According to r2SCAN+rVV10, Mn3CoP3 (Pnma) has a heat of formation of -0.6 eV/atom.